| Compound | Symmetry | System | Theory | Remark | Result |
|---|---|---|---|---|---|
| Ag2BiSbSe4 | P2/m, #10 | - | DFT-PBEsol | - | volume 23.3 Å³ per atom |
| AlB2-type VB2 | P6/mmm, #191 | uniaxially strained by +1.5% along [0001] | DFT-r2SCAN | - | mean transverse strain -0.213 % |
| HgZn2SeTe2 | Imm2, #44 | - | DFT-HSE06 | - | lowest optical phonon at the zone centre (negative if imaginary) 31.10 cm⁻¹ |
| CsScO2 | P63/mmc | on the lattice of CsLuO2 | DFT-HSE06 | - | calculated band gap 3.75 eV |
| RbSnSb | R3m, #160 | - | DFT-PBEsol | - | volume 38.0 Å³ per atom |
| MgTaPt2 | P4/mmm | - | PET-OMAD-S (machine-learned potential) | - | shear modulus (Hill average) 80.83 GPa; Young's modulus (Hill average) 208.3 GPa; elastic constant C11 262.5 GPa; elastic constant C12 107.3 GPa; elastic constant C13 124.6 GPa; elastic constant C33 238.0 GPa |
| Mg2TiCu | I4/mmm, #139 | - | DFT-PBEsol | - | calculated band gap 0.00 eV |
| Na2CaCl4 | Cmmm, #65 | - | WC | - | calculated smallest direct gap 5.315 eV |
| CuSc2InN | P4/mmm, #123 | - | DFT (LDA) | - | calculated band gap 0.00 eV |
| LiO8 | C2, #5 | -1.6% (001) biaxial strain | AM05 | - | density of states within about 0.2 eV of the Fermi level 0.266 states/eV per atom |
| BaSrAg4Ge2Si2 | Amm2, #38 | - | DFT-r2SCAN | - | mean distance from Ba to its 16 nearest neighbours 3.455 Å |
| Ti2MoCu | P4/mmm, #123 | - | TM | - | formation energy -0.11 eV per atom |
| Al4Sb3As | R-3m, #166 | under an applied pressure of 4.5 GPa | AM05 | - | density of states within about 0.2 eV of the Fermi level 0.382 states/eV per atom |
| MnPd2Pt | P4/mmm | - | MACE-MPA-0 (machine-learned potential) | - | formation energy -0.30 eV per atom |
| In2GaAlAs4 | I-4 | - | DFT-PBEsol | - | volume 25.3 Å³ per atom |
| CrCoNi3 | Cm, #8 | - | mBEEF | doubtful: it includes the strain energy of another functional's geometry | formation energy 0.09 eV per atom |
| SrSn4S5 | Immm | - | DFT-PBEsol | - | volume 24.4 Å³ per atom |
| Cu4TaNb3O12 | C2, #5 | - | DFT-HSE06 | - | volume 14.1 Å³ per atom |
| Ti3Zn2Ga | P4/mmm, #123 | +1.5% (001) biaxial strain | r²SCAN+SOC | - | volume 15.4 Å³ per atom |
| MgIn2SnAs4 | I-42m, #121 | under an applied pressure of 0.5 GPa | SCAN+rVV10 | - | volume 27.5 Å³ per atom |
| In2PAs | C2/m, #12 | - | DFT-PBEsol | - | formation energy -0.08 eV per atom |
| Ti2NiSi2 | P4/mbm, #127 | - | DFT-r2SCAN | - | resistivity at 300 K 48.9 μΩ cm |
| Cs2ZnGeTe4 | I-42m | on the lattice of Cs2ZnSnTe4 | DD-r²SCANH | - | calculated band gap 1.99 eV |
| Ga2AlB2N5 | R3m | - | DFT-PBEsol | without LO-TO splitting | highest zone-center phonon frequency 1165 cm⁻¹ |